Simulation summary

## aluminum (Fm-3m, No. 225), [011] step on the (100) surface, unreconstructed, one layer high
RPBE on rescaled PBEsol geometries results
remark: not checked against measurements; not converged with the slab's thickness or the k-mesh; not resolved from the numerical error
step-step repulsion coefficient A (in an energy per length of A/w² for terraces of width w): -1 meV Å